Calculated properties

triclinic Ga₃BAs₄ (P1), neutral vacancy on the Ga sublattice (site 3 of 3), vs. pure elements, 32 atoms/cell by r²SCAN -> defect formation energy 3.11 eV
trigonal Al₃RhMg₃Si₂ (P31m), neutral Rh-on-Si antisite defect, vs. pure elements, 54 atoms/cell by GGA-PBEsol (remark: doubtful) -> defect formation energy -0.70 eV
hexagonal Mg₂Ge₃O₈ (P6₃mc), neutral vacancy on the O sublattice (next to 3 Ge and 1 Mg), vs. pure elements, 26 atoms/cell by GGA-PBEsol -> defect formation energy 5.34 eV
K2CaSnO4 (P2/m), neutral K vacancy (site 2 of 2), 32-atom cell, from the pure elements by r²SCAN -> defect formation energy 3.78 eV
tetragonal Ga₄AuPd₃Sr₂ (P4̄m2), neutral vacancy on the Sr sublattice, vs. pure elements, 30 atoms/cell by PET-MAD-S 1.6 (machine-learned potential) -> defect formation energy 3.56 eV
orthorhombic Hg₂Cd₂MgS₅ (Imm2), neutral S interstitial, vs. pure elements, 30 atoms/cell by vdW-DF-cx (remark: doubtful: it includes the strain energy of another functional's geometry) -> defect formation energy 1.25 eV
trigonal Sn₄ZrS₂Se₈ (P3m1), neutral vacancy on the Se sublattice (site 5 of 8), vs. pure elements, 45 atoms/cell by HSE06+D3(BJ) (remark: doubtful: it includes the strain energy of another functional's geometry) -> defect formation energy 1.66 eV
tetragonal SnRh₆Cr (P4/mmm), neutral vacancy on the Sn sublattice, vs. pure elements, 32 atoms/cell by r²SCAN -> defect formation energy 3.38 eV
cubic cesium hexachloroselenate(IV) (Fm3̄m), neutral Se interstitial, vs. pure elements, 36 atoms/cell by r²SCAN (remark: doubtful) -> defect formation energy 1.14 eV
tetragonal Hg₂SiS₄ (I4̄), neutral vacancy on the S sublattice, vs. pure elements, 35 atoms/cell by GGA-PBEsol -> defect formation energy 1.82 eV
monoclinic AgMgCsSe₂ (C2/m), neutral vacancy on the Ag sublattice, vs. pure elements, 30 atoms/cell by BLYP (remark: doubtful: it includes the strain energy of another functional's geometry) -> defect formation energy 0.94 eV
tetragonal Al₅In₂Sb₇ (I4̄m2), neutral vacancy on the In sublattice, vs. pure elements, 28 atoms/cell by r2SCAN+D3(BJ) (remark: doubtful: it includes the strain energy of another functional's geometry) -> defect formation energy 3.12 eV